Simulation summary

r2SCAN run on tetragonal La₂Pd₃AuAs₄ in #115, neutral vacant arsenic site (site 3 of 3), simulation box of 30 atoms finished: density of states within about 0.4 eV of the Fermi energy = 0.381 states/eV per atom
PBEsol run on tetragonal La₄PdNi in #124, (101) slab, 7.1 Å thick film finished: mean nearest-neighbor separation = 2.811 Å, film thickness measured between the outermost atomic centers = 5.119 Å, smallest interatomic separation = 2.655 Å
TASK run on trigonal Na₃Li₃ZnNi₂O₆ in #157 finished: density of states within about 0.4 eV of the Fermi energy = 0.170 states/eV per atom, spin polarisation in the vicinity of the Fermi level = -100 %, highest spin moment of any atom = 1.571 μ_B
LDA run on MoPtPd, (110)-cut slab, ~11 Å thick, indexed on the ordered crystal's axes finished: workfunction = 5.2 eV